First-principles data

| Compound | Case | Method | Remark | Result |
|---|---|---|---|---|
| gas-phase reaction NbCl5 + H2 → NbHCl4 + HCl | - | PBE0-D3(BJ) | not checked against measurements | HTS − ΣH(separated reactants) at 298 K, one step 96.7 kJ/mol; entropy change from separated reactants to the transition state of one step (298 K, 1 bar) -111 J/(mol K) |
| vapor-phase conversion of WCl₆ and SiH₂I₂ into WCl₅I and SiH₂ClI by exchange of ligands | - | PBE0-D3(BJ)//ωB97X-D3(BJ) | not checked against measurements | enthalpy of the singlet transition state relative to the separated reactants at 298 K 132.0 kJ/mol |
| the gas-phase reaction Sn(NEtMe)4 → SnH(NEtMe)3 + MeN=CHMe | - | PBE0-D3(BJ) | not checked against measurements | one-step activation enthalpy at 298 K 209.4 kJ/mol; entropy of activation at 298 K and 1 bar (one step) -7 J/(mol K) |
| gas-phase reaction InH2F → InH + HF | - | ωB97M-V//PBE0-D3(BJ) | not checked against measurements | one-step activation enthalpy at 298 K 182.5 kJ/mol; one-step free-energy barrier, ΔG‡, at T = 298 K and p = 1 bar 181 kJ/mol; one-step free-energy barrier, ΔG‡, at T = 500 K and p = 1 bar 180 kJ/mol; one-step free-energy barrier, ΔG‡, at T = 700 K and p = 1 bar 180 kJ/mol |
| gas-phase reaction Si(NHiPr)(NMe2)3 → Si(NH2)(NMe2)3 + propene | - | r2SCAN-D4//PBE0-D3(BJ) | not checked against measurements | one-step activation enthalpy at 298 K 284.2 kJ/mol |
| the gas-phase reaction Si(OMe)4 + H2S → Si(OMe)3(SH) + MeOH | - | ωB97M(2)//PBE0-D3(BJ) | not checked against measurements; the barrier from the reactants' complex may be much higher | HTS − ΣH(separated reactants) at 298 K, one step 128.7 kJ/mol |
| gas-phase reaction NbEt5 + NH3 → NbEt4(NH2) + C2H6 | - | PBE0-D3(BJ) | not checked against measurements; the barrier from the reactants' complex may be much higher | HTS − ΣH(separated reactants) at 298 K, one step 46.6 kJ/mol; entropy change from separated reactants to the transition state of one step (298 K, 1 bar) -157 J/(mol K) |
| gas-phase reaction Ru(Me-amd)2(CO)2 + NH3 → Ru(NH2)(Me-amd)(CO)2 + HMe-amd | Me-amd: N,N'-dimethylacetamidinato | r2SCAN-D4//PBE0-D3(BJ) | not checked against measurements; the saddle lies below the separated products; the reactants first form a complex; the barrier from the reactants' complex may be much higher | HTS − ΣH(separated reactants) at 298 K, one step -23.8 kJ/mol |
| homogeneous gas reaction SiH₂Cl₂ + H → SiHCl₂ + H₂ (abstraction by H) | - | PW6B95-D3(BJ)//ωB97X-D3(BJ) | the same calculation in ωB97M-V missed its lab check on activation energies | enthalpy of the doublet transition state relative to the separated reactants at 298 K 4.6 kJ/mol |
| the gas-phase reaction Hf(MeCp)2(CH3)2 + SiH3NHSiH3 → Hf(N(SiH3)2)(MeCp)(CH3)2 + MeCpH | second reactant: a molecular model of an imide bridge; surface modeled: silicon nitride; MeCpH: 1-methylcyclopentadiene | PW6B95-D3(BJ)//ωB97X-D3(BJ) | not checked against measurements | enthalpy of the singlet transition state relative to the separated reactants at 298 K 123.8 kJ/mol |
| gas-phase protolysis Co(acac)2 + HCOOH → Co(HCOO)(acac) + Hacac | Hacac: acetylacetone (enol), acac: acetylacetonate | r2SCAN-D4//ωB97X-D3(BJ) | the same calculation in ωB97M-V missed its lab check on activation energies; the saddle lies below the separated products | ΔH‡(298 K) from separated reactants on the quartet surface -10.9 kJ/mol |
| vapor-phase conversion of RuF₅ and Si₂H₆ into RuHF₄ and SiH₃SiH₂F by exchange of ligands | - | PBE0-D3(BJ)//ωB97X-D3(BJ) | not checked against measurements | ΔH‡(298 K) from separated reactants on the quartet surface -57.1 kJ/mol |
| gas-phase reaction Li(OiPr) → LiH + Me2CO | - | ωB97M-V | not checked against measurements; the saddle lies below the separated products | one-step activation enthalpy at 298 K 111.8 kJ/mol; one-step free-energy barrier, ΔG‡, at T = 298 K and p = 1 bar 111 kJ/mol; one-step free-energy barrier, ΔG‡, at T = 500 K and p = 1 bar 110 kJ/mol; one-step free-energy barrier, ΔG‡, at T = 700 K and p = 1 bar 109 kJ/mol; entropy of activation at 298 K and 1 bar (one step) 3 J/(mol K) |
| gas-phase reaction BH2Br → BBr + H2 | - | optB88-vdW//PBE0-D3(BJ) | the same calculation in ωB97M-V missed its lab check on main-group barriers | ΔH‡(298 K), single step 356.5 kJ/mol |
| gas-phase reaction AlH(CH3)2 → Al(CH3) + CH4 | - | rev-vdW-DF2//PBE0-D3(BJ) | the same calculation in ωB97M-V missed its lab check on main-group barriers | ΔH‡(298 K), single step 268.0 kJ/mol |
| gas-phase proton-transfer reaction SiCl(CH₃)₃ + CH₃OH → SiCl(CH₃)₂(OCH₃) + CH₄ | - | CCSD(T)//ωB97X-D3(BJ) | the same calculation in ωB97M-V missed its lab check on activation energies | enthalpy of the singlet transition state relative to the separated reactants at 298 K 160.9 kJ/mol |